Computed values

Task: estimate the r2SCAN result for tetragonal F8 Re1 Sn1 (P4/mmm).
Answer: formation energy -2.38 eV per atom

Task: estimate the r2SCAN result for tetragonal As1 Mn2 S1 Tl1 (I4mm).
Answer: formation energy -0.62 eV per atom

Task: estimate the r2SCAN result for hexagonal I4 Tl1 Y1 (P-62m).
Answer: formation energy -1.35 eV per atom

Task: estimate the r2SCAN result for orthorhombic As1 O8 Ta1 V2 (Imm2).
Answer: formation energy -2.42 eV per atom

Q: What does r2SCAN give for monoclinic Ba1 Ce2 O6 Sr1 (P21/m)?
A: The formation energy is -3.42 eV per atom.

Task: estimate the r²SCAN+D4 result for monoclinic Mo1 S1 Te1 (P21/m).
Answer: formation energy -0.64 eV per atom

Task: estimate the r2SCAN result for tetragonal Cl2 O4 Pd3 Sr2 (I4/mmm).
Answer: formation energy -1.48 eV per atom

Task: estimate the PBE result for PdPtZn (Pnma).
Answer: formation energy -0.42 eV per atom

Task: estimate the r2SCAN result for orthorhombic La1 Na1 Sn1 (Pnma).
Answer: formation energy -0.61 eV per atom

Q: What does PBE give for trigonal Rh1 Ru2 Ta1 Ti2 (P-3m1) (no spin)?
A: The formation energy is -0.58 eV per atom.

Task: estimate the PBE result for NaHf2VF11 (C2/m).
Answer: formation energy -3.40 eV per atom

Q: What does r²SCAN+rVV10 give for rhombohedral Cs3 F9 Pb2 (R3m)?
A: The formation energy is -2.69 eV per atom.